amorphous HfO2 with 6.7 OH per nm², tetrakis(dimethylamido)hafnium adsorbed on a full inhibitor layer of trimethoxy(phenyl)silane (bound by SiPh(OMe)3 + H* → SiC8H11O2* + CH4O; 2.5 per nm²), less one molecule per cell,, 1.19 nm² cell; transition-state theory on r²SCAN+rVV10 (remark: not checked against measurements; one patch of a glass that a learned potential made; the reference layer relaxed to a lower form; with estimated vibrations); Arrhenius activation energy of molecular desorption (250 °C): 0.86 eV; log10 of the prefactor of molecular desorption in s⁻¹ (250 °C): 19.1; log10 of the rate constant of molecular desorption in s⁻¹ (150 °C): 8.8; log10 of the rate constant of molecular desorption in s⁻¹ (250 °C): 10.8; log10 of the rate constant of molecular desorption in s⁻¹ (350 °C): 12.1
a-Si₃N₄ with an areal density of 4.3 per nm² for NH₂ and 4.3 per nm² for NH, tris(tert-butoxy)(hydroxy)silane adsorbed, 1.16 nm² supercell; transition-state theory on ωB97M-V//r²SCAN+rVV10 (remark: not checked against measurements; crowded by its periodic images; one patch of a glass that a learned potential made; the slab has a lower form); Arrhenius activation energy of molecular desorption (250 °C): 1.43 eV; log10 of the rate constant of molecular desorption in s⁻¹ (150 °C): 2.6; log10 of the rate constant of molecular desorption in s⁻¹ (250 °C): 5.8; log10 of the rate constant of molecular desorption in s⁻¹ (350 °C): 8.1; log10 of the rate constant of molecular desorption in s⁻¹ (450 °C): 9.6
methyl-terminated amorphous SiO₂ with residual OH (2.8 Si-CH₃ and 1.4 OH per nm²), a model of SiOCH, H2O adsorbed on a full inhibitor layer of (dimethylamino)trimethylsilane (bound by SiMe3(NMe2) + H* → SiC3H9* + C2H7N; 0.7 per nm²), 1.45 nm² supercell; transition-state theory on optB88-vdW//r²SCAN+rVV10 (remark: r2SCAN+rVV10 missed its lab check on layers' densities and losses; one patch of a glass that a learned potential made; the slab may have a lower form); Arrhenius activation energy of molecular desorption (250 °C): 0.23 eV; log10 of the rate constant of molecular desorption in s⁻¹ (150 °C): 11.6; log10 of the rate constant of molecular desorption in s⁻¹ (250 °C): 12.2; log10 of the rate constant of molecular desorption in s⁻¹ (350 °C): 12.5; log10 of the rate constant of molecular desorption in s⁻¹ (450 °C): 12.8
bare Mo(110), (diisopropylamino)silane adsorbed on a full inhibitor layer of (dimethylamino)trimethylsilane (bound by SiMe3(NMe2) → SiC5H14N* + ½ H2; 2.0 per nm²), less one molecule per cell,, 1.54 nm² cell; transition-state theory on rev-vdW-DF2//r²SCAN+rVV10 (remark: not checked against measurements; with estimated vibrations); Arrhenius activation energy of molecular desorption (250 °C): 3.13 eV; log10 of the rate constant of molecular desorption in s⁻¹ (150 °C): -18.6; log10 of the rate constant of molecular desorption in s⁻¹ (250 °C): -11.5; log10 of the rate constant of molecular desorption in s⁻¹ (350 °C): -6.6
clean Cu(111), RuO4 adsorbed on a full inhibitor layer of (dimethylamino)dimethyl(octyl)silane (bound by SiMe2(nOct)(NMe2) → SiC12H28N* + ½ H2; 1.3 per nm²), 1.48 nm² supercell; transition-state theory on r²SCAN+rVV10 (remark: not checked against measurements; with estimated vibrations); Arrhenius activation energy of molecular desorption (250 °C): 4.00 eV; log10 of the prefactor of molecular desorption in s⁻¹ (250 °C): 17.0; log10 of the rate constant of molecular desorption in s⁻¹ (150 °C): -30.6; log10 of the rate constant of molecular desorption in s⁻¹ (250 °C): -21.5; log10 of the rate constant of molecular desorption in s⁻¹ (350 °C): -15.3
amorphous Ta2O5 with 4.7 OH per nm², ethanol adsorbed, 1.27 nm² cell; transition-state theory on ωB97M-V//r²SCAN+rVV10 (remark: not checked against measurements; one patch of a glass that a learned potential made; the slab has a lower form); Arrhenius activation energy of molecular desorption (250 °C): 1.12 eV; log10 of the rate constant of molecular desorption in s⁻¹ (150 °C): 3.7; log10 of the rate constant of molecular desorption in s⁻¹ (250 °C): 6.2; log10 of the rate constant of molecular desorption in s⁻¹ (350 °C): 8.0; log10 of the rate constant of molecular desorption in s⁻¹ (450 °C): 9.2
hydroxylated (-111) surface of monoclinic ZrO₂, with 4.5 bridging OH groups per nm², (1-ethyl-1,4-cyclohexadiene)(ethylbenzene)ruthenium adsorbed, 1.33 nm² supercell; transition-state theory on optB88-vdW//r²SCAN+rVV10 (remark: not checked against measurements); Arrhenius activation energy of molecular desorption (250 °C): 1.09 eV; log10 of the rate constant of molecular desorption in s⁻¹ (150 °C): 5.3; log10 of the rate constant of molecular desorption in s⁻¹ (250 °C): 7.8; log10 of the rate constant of molecular desorption in s⁻¹ (350 °C): 9.5; log10 of the rate constant of molecular desorption in s⁻¹ (450 °C): 10.7
amorphous WO₃ slab with a surface OH density of 4.1 per nm², modeling the native oxide on tungsten, MoO2Cl2 adsorbed on a full inhibitor layer of ethanol (bound by EtOH + OH* → C2H5O* + H2O; 3.4 per nm²), less one molecule per cell,, 1.46 nm² supercell; transition-state theory on r²SCAN+rVV10 (remark: not checked against measurements; one patch of a glass that a learned potential made; with estimated vibrations); Arrhenius activation energy of molecular desorption (400 °C): 0.72 eV; log10 of the prefactor of molecular desorption in s⁻¹ (400 °C): 17.9; log10 of the rate constant of molecular desorption in s⁻¹ (250 °C): 10.9; log10 of the rate constant of molecular desorption in s⁻¹ (400 °C): 12.4
clean W(110), bis(tert-butylimido)bis(dimethylamido)molybdenum adsorbed on a full inhibitor layer of bis(dimethylamino)dimethylsilane (bound by SiMe2(NMe2)2 → SiC4H12N* + C2H6N*; 1.3 per nm²), less one molecule per cell,, 1.48 nm² supercell; transition-state theory on r²SCAN+rVV10 (remark: not checked against measurements; with estimated vibrations); Arrhenius activation energy of molecular desorption (250 °C): 1.01 eV; log10 of the prefactor of molecular desorption in s⁻¹ (250 °C): 19.7; log10 of the rate constant of molecular desorption in s⁻¹ (150 °C): 7.6; log10 of the rate constant of molecular desorption in s⁻¹ (250 °C): 10.0; log10 of the rate constant of molecular desorption in s⁻¹ (350 °C): 11.5
H-capped silicon (100)-(2×1) surface, one H on each atom of the dimers, MoCl5 adsorbed, 1.18 nm² supercell; transition-state theory on r²SCAN+rVV10 (remark: not checked against measurements); Arrhenius activation energy of molecular desorption (250 °C): 0.64 eV; log10 of the prefactor of molecular desorption in s⁻¹ (250 °C): 16.5; log10 of the rate constant of molecular desorption in s⁻¹ (150 °C): 8.9; log10 of the rate constant of molecular desorption in s⁻¹ (250 °C): 10.4; log10 of the rate constant of molecular desorption in s⁻¹ (350 °C): 11.3; log10 of the rate constant of molecular desorption in s⁻¹ (450 °C): 12.0
OH-terminated amorphous Al₂O₃ (7.2 OH nm⁻²), MoO2Cl2 adsorbed on a full inhibitor layer of acetic acid (bound by AcOH + OH* → C2H3O2* + H2O; 5.4 per nm²), less one molecule per cell,, 1.11 nm² supercell; transition-state theory on optB88-vdW//r²SCAN+rVV10 (remark: not checked against measurements; one patch of a glass that a learned potential made; the reference layer relaxed to a lower form; the slab has a lower form; with estimated vibrations); Arrhenius activation energy of molecular desorption (400 °C): 1.13 eV; log10 of the rate constant of molecular desorption in s⁻¹ (250 °C): 6.9; log10 of the rate constant of molecular desorption in s⁻¹ (400 °C): 9.4; log10 of the rate constant of molecular desorption in s⁻¹ (550 °C): 10.9
clean Ru(0001), methoxo(methyl)bis(methylcyclopentadienyl)hafnium adsorbed on a full inhibitor layer of bis(dimethylamino)dimethylsilane (bound by SiMe2(NMe2)2 → SiC6H17N2* + ½ H2; 1.9 per nm²), less one molecule per cell,, 1.57 nm² supercell; transition-state theory on r²SCAN+rVV10 (remark: not checked against measurements; with estimated vibrations); Arrhenius activation energy of molecular desorption (250 °C): 1.57 eV; log10 of the prefactor of molecular desorption in s⁻¹ (250 °C): 21.4; log10 of the rate constant of molecular desorption in s⁻¹ (150 °C): 2.7; log10 of the rate constant of molecular desorption in s⁻¹ (250 °C): 6.3; log10 of the rate constant of molecular desorption in s⁻¹ (350 °C): 8.7
pristine (100) surface of TiN, bis(dimethylamino)dimethylsilane adsorbed, 1.16 nm² supercell; transition-state theory on rev-vdW-DF2//r²SCAN+rVV10 (remark: not checked against measurements); Arrhenius activation energy of molecular desorption (250 °C): 1.06 eV; log10 of the rate constant of molecular desorption in s⁻¹ (150 °C): 7.9; log10 of the rate constant of molecular desorption in s⁻¹ (250 °C): 10.3; log10 of the rate constant of molecular desorption in s⁻¹ (350 °C): 11.9; log10 of the rate constant of molecular desorption in s⁻¹ (450 °C): 13.1
amorphous TiO2 with 4.1 OH per nm², Hf(NO3)4 adsorbed, 1.46 nm² cell; transition-state theory on HSE06-D3(BJ)//r²SCAN+rVV10 (remark: not checked against measurements; one patch of a glass that a learned potential made); Arrhenius activation energy of molecular desorption (250 °C): 1.60 eV; log10 of the rate constant of molecular desorption in s⁻¹ (150 °C): 1.0; log10 of the rate constant of molecular desorption in s⁻¹ (250 °C): 4.6; log10 of the rate constant of molecular desorption in s⁻¹ (350 °C): 7.1; log10 of the rate constant of molecular desorption in s⁻¹ (450 °C): 8.8
amorphous MoO₃, OH coverage 4.1 nm⁻² (native MoOx model), HfCl4 adsorbed on a full inhibitor layer of butylphosphonic acid (bound by BuPO3H2 + OH* → PC4H10O3* + H2O; 3.4 per nm²), 1.46 nm² supercell; transition-state theory on r²SCAN+rVV10 (remark: not checked against measurements; a structure isn't fully relaxed; one patch of a glass that a learned potential made; with estimated vibrations); Arrhenius activation energy of molecular desorption (250 °C): 1.32 eV; log10 of the prefactor of molecular desorption in s⁻¹ (250 °C): 17.8; log10 of the rate constant of molecular desorption in s⁻¹ (150 °C): 2.1; log10 of the rate constant of molecular desorption in s⁻¹ (250 °C): 5.1; log10 of the rate constant of molecular desorption in s⁻¹ (350 °C): 7.1
NH₂/OH/NH-terminated amorphous Si₂N₂O (1.7, 3.4 and 3.4 groups/nm², respectively), HfCl4 adsorbed on a full inhibitor layer of (dimethylamino)trimethylsilane (bound by SiMe3(NMe2) + H* → SiC3H9* + C2H7N; 2.5 per nm²), less one molecule per cell,, 1.18 nm² supercell; transition-state theory on HSE06-D3(BJ)//r²SCAN+rVV10 (remark: not checked against measurements; one patch of a glass that a learned potential made; the slab has a lower form; with estimated vibrations); Arrhenius activation energy of molecular desorption (250 °C): 1.20 eV; log10 of the rate constant of molecular desorption in s⁻¹ (150 °C): 4.1; log10 of the rate constant of molecular desorption in s⁻¹ (250 °C): 6.9; log10 of the rate constant of molecular desorption in s⁻¹ (350 °C): 8.7
native copper oxide modeled as Cu₂O(100) with 5.6 bridging OH nm⁻², methoxo(methyl)bis(methylcyclopentadienyl)hafnium adsorbed, 1.43 nm² supercell; transition-state theory on HSE06-D3(BJ)//r²SCAN+rVV10 (remark: not checked against measurements); Arrhenius activation energy of molecular desorption (250 °C): 1.23 eV; log10 of the rate constant of molecular desorption in s⁻¹ (150 °C): 4.9; log10 of the rate constant of molecular desorption in s⁻¹ (250 °C): 7.7; log10 of the rate constant of molecular desorption in s⁻¹ (350 °C): 9.6; log10 of the rate constant of molecular desorption in s⁻¹ (450 °C): 10.9
bare C54-TiSi2(001), (cyclopentadienyl)tris(dimethylamido)hafnium adsorbed, 1.57 nm² cell; transition-state theory on rev-vdW-DF2//r²SCAN+rVV10 (remark: not checked against measurements; the adsorbed molecule has a nearly broken bond; the slab has a lower form); Arrhenius activation energy of molecular desorption (250 °C): 2.10 eV; log10 of the rate constant of molecular desorption in s⁻¹ (150 °C): -3.0; log10 of the rate constant of molecular desorption in s⁻¹ (250 °C): 1.8; log10 of the rate constant of molecular desorption in s⁻¹ (350 °C): 5.0; log10 of the rate constant of molecular desorption in s⁻¹ (450 °C): 7.3
bare cubic TaN(100), distorted, MoO2Cl2 adsorbed, 1.54 nm² supercell; transition-state theory on rev-vdW-DF2//r²SCAN+rVV10 (remark: not checked against measurements; its electronic state is in doubt; the ideal slab's distortion is peculiar to this cell); Arrhenius activation energy of molecular desorption (250 °C): 5.71 eV; log10 of the rate constant of molecular desorption in s⁻¹ (150 °C): -48.5; log10 of the rate constant of molecular desorption in s⁻¹ (250 °C): -35.4; log10 of the rate constant of molecular desorption in s⁻¹ (350 °C): -26.6; log10 of the rate constant of molecular desorption in s⁻¹ (450 °C): -20.3